Simulation summary

Within PBE0-D3(BJ)//ωB97X-D3(BJ), the gas-phase dissociative electron attachment e⁻ + SbHBr2 → SbHBr + Br⁻ (remark: not checked against measurements) is found to have a thermochemical threshold at 0 K of -0.51 eV.
the gas-phase reaction NbI5 → NbI4 + I was studied in ωB97M(2)//PBE0-D3(BJ) (remark: not checked against measurements), where its BDE_298 equals 138.0 kJ/mol.
Within DFT-PBEsol, the band of the antisymmetric Si-H stretch of SiH3 bonded to O (2 modes per cell) at the reacting site after the step O-H* + SiH3(NSi2H6) → O-SiH3* + disilazane on hydroxyl-covered (0001) face of alpha-Al2O3 with 15.3 bridged OH groups/nm² (cell area 1.4 nm²) (remark: such values missed their lab check in r2SCAN+rVV10; the product may have lower forms) is found to have a mean harmonic wavenumber weighted by IR intensity of 2102 cm^-1.
A Zn atom (bonded to 4 O; to 5 O without the defect; 1.60 Å from the defect) at an O vacancy (charge 0; the missing O was bonded to 1 Ga and 2 Zn; nearest metals Ga at 1.5 Å, Zn at 1.6 Å, Zn at 1.7 Å, Zn at 3.2 Å and Ga at 3.3 Å) in amorphous In-Ga-Zn-O (In:Ga:Zn = 1:1:2) was studied in DFT-r2SCAN (remark: such values missed their lab check; a learned potential made the glass), where its ⁶⁷Zn NMR quadrupolar coupling parameter C_Q equals 21.1 MHz and its asymmetry parameter η of the electric field gradient tensor equals 0.65.